compound & space group & system & functional & remark & electron affinity [eV] & measured \\
\hline
15R-ZnS & - & (11$\bar{2}$0) surface, 5.8 Å film & LDA & - & 3.76 & ZnS (cubic, F-43m): electron affinity 3.9 eV (298 K) \\
Pb$_{3}$S$_{2}$Se & I4/mmm & (110) surface, 9.1 Å film & PBEsol & - & 3.63 & - \\
Janus SnSSe & P3m1 & sheet, 1 layer & HSE06@PBE & doubtful & 4.85 & - \\
corundum-type In$_{2}$O$_{3}$ & - & (0001) surface, 9.8 Å film & PBE0@PBE & - & 4.66 & In2O3 (Ia-3): electron affinity 4.5 eV \\